Q: What does r2SCAN+rVV10 give for Fddd RuGa2(001) on P-3m1 BaMg2Sb2(0001)?
A: The work of separation is 1.57 J/m², the shortest distance across is 2.67 Å and the interface dipole is 1.16 eV.